r2SCAN+rVV10 predicts that C12H13N3O4S (space group P-1) has an energy of formation of -0.2 eV/atom.

r²SCAN predicts that Ir4Ni5W (space group P-1, no. 2) has an energy of formation of -0.1 eV/atom.